In₂GaPAs₂(112̄0) slab (P3m1), 8.4 Å film
functional: PET-OMat-S (machine-learned potential)
surface energy: 0.41 J/m2

LiSbSe₂(010) slab (Cm), 11.4 Å film
functional: PBE
surface energy: 0.12 J/m2

ZrTiSi₂(100) slab (Pmn2₁), 7.5 Å film
functional: LDA
remark: doubtful: it includes the strain energy of another functional's geometry
surface energy: 2.23 J/m2

PbZnS₂(010) slab (Cm), 7.5 Å film
functional: PBE
remark: doubtful: it includes the strain energy of another functional's geometry
surface energy: -0.04 J/m2

Mo (Im-3m), (001) surface, 9.4 Å film
functional: LDA
remark: doubtful: it includes the strain energy of another functional's geometry
surface energy: 3.79 J/m2
measured: Mo (bcc, Im-3m): mean surface energy = 2.2 J/m²

Cd₂Zn₃S₃Se₂(112̄0) slab (R3m), 7.9 Å film
functional: PBE
remark: doubtful: it includes the strain energy of another functional's geometry
surface energy: 0.28 J/m2

Ni₂GaAs(100) slab (Pmn2₁), 5.2 Å film
functional: LDA
surface energy: 1.74 J/m2

VTaC₂(112̄0) slab (R3̄m), 4.6 Å film
functional: PET-MAD-S 1.6 (machine-learned potential)
surface energy: 3.77 J/m2

In₂AlP₃(010) slab (Imm2), 18.2 Å film
functional: LAK
remark: doubtful: it includes the strain energy of another functional's geometry
surface energy: 0.79 J/m2

Ta2NbCN2 (Amm2), (010) surface, 9.2 Å film
functional: PBE
surface energy: 3.11 J/m2

Co₃Si₂(112̄0) slab (P6̄m2), 7.5 Å film
functional: LDA
remark: doubtful: it includes the strain energy of another functional's geometry
surface energy: 2.29 J/m2

alpha-TiPt(100) slab, 13.7 Å film
functional: MEAM (force field)
surface energy: 2.52 J/m2

Ti₂CuAl(110) slab (Pmmm), 4.6 Å film
functional: PBEsol
remark: doubtful: the cells may differ in a second way, such as a distortion that only some of them made, so their differences needn't come from the stated change
surface energy: 1.91 J/m2

In2AlP2As (P3m1), (11-20) surface, 6.2 Å film
functional: rev-vdW-DF2
remark: doubtful: it includes the strain energy of another functional's geometry
surface energy: 0.81 J/m2

MoSi2C3 (Imm2), (010) surface, 14.4 Å film
functional: PBEsol
surface energy: 1.72 J/m2

W₂MoSi₆(100) slab (C2/m), 17.6 Å film
functional: SevenNet-l3i5 (machine-learned potential)
surface energy: 2.39 J/m2